First-principles data

one In atom on free-standing monolayer 1T-PtSe2 with one Pt vacancy, at the transition state for passing through | r2SCAN+rVV10 | vertical displacement from the sheet midplane, upward positive -0.69 Å | atoms-in-molecules (AIM) charge on In 0.99 e | Hirshfeld spin moment of In 0.02 μ_B | net magnetic moment (spin) 1 μ_B | shortest indium–selenium distance 2.47 Å | shortest indium–platinum distance 2.54 Å
amorphous InZnO_x (In/Zn = 1/1), In atom (bonded to 6 O at 2.10 to 2.31 Å), defect-free, quenched sample 4 | r2SCAN with semicore states (remark: such values missed their lab check, which had only other elements; a learned potential made the glass) | C_Q(¹¹⁵In) 273 MHz
alpha-quartz SiO2 (P3221), F on O's site next to Ge on Si's site, charge 0, spin 1/2, about C1 symmetry, nucleus: O with 2 Si at 1.61 to 1.62 Å, 2.8 Å from the atom with the most spin | PBEsol on HSE06 geometries | isotropic part of the ¹⁷O hyperfine tensor -58.9 MHz | oxygen-17 anisotropic hyperfine constant b, defined by A∥ = a + 2b -8.67 MHz | ¹⁷O quadrupole coupling constant -5.13 MHz | ∫(ρ↑ − ρ↓) dV over the atom's Voronoi cell 0.080 electrons
the aqueous cleavage of the Ge-Si bond of Ge(OH)2F-SiH3 (a cluster model of SiGe) by water, 3 further explicit waters, in pure water, associative path | ωB97M-V/C-PCM//B3LYP-D4 (remark: this method missed its lab check; the change with temperature is unreliable; ωB97M-V's barriers for Ge and SiGe are far above those from measured etch rates) | log10 of the reaction rate per bond in 1/s from the Eyring equation for pure water at 80 °C -18.2 | log10 of the reaction rate per bond in 1/s from the Eyring equation for pure water at 160 °C -14.1
orthorhombic hafnium oxide (Pca2_1), interstitial B diffusion, path: the lowest for long-range travel along one line, charge +3 | GGA-PBEsol (remark: a rival form or path lies close; not checked against measurements) | ΔV_m (> 0 if the migration barrier rises under compression) -0.5 Å^3 | biaxial strain sensitivity of the activation energy for migration, (001) plane, tension positive -8 meV/% | slope of the hopping barrier versus tensile strain for uniaxial loading along [100] -6 meV/%
rock-salt VN (Fm-3m) | r2SCAN+rVV10//rev-vdW-DF2 (remark: not checked against measurements; has imaginary modes) | ΔH_f(298 K) from V(s) and N2(g, 1 bar), harmonic approximation -1.234 eV per atom
amorphous In-Ga-Zn oxide (In:Ga:Zn = 1:2:1), In atom (bonded to 5 O; 3.37 Å from the defect) at interstitial H (charge -1; as a hydroxyl; nearest metals Ga at 2.4 Å, In at 2.5 Å, Ga at 3.0 Å, In at 3.3 Å and Ga at 3.3 Å) | HSE06 on r2SCAN geometries (remark: such values missed their lab check, which had only other elements; a learned potential made the glass; metals trap two of the electrons, and in HSE06 such forms are almost never as stable as charge +1; includes a lasting rearrangement of the glass) | C_Q(¹¹⁵In) -169 MHz
Zr_W–V_S complex in free-standing monolayer 2H-WS2 | r2SCAN+rVV10 (remark: not checked against measurements) | formation energy when neutral (from hcp Zr, bcc W and α-S) 2.25 eV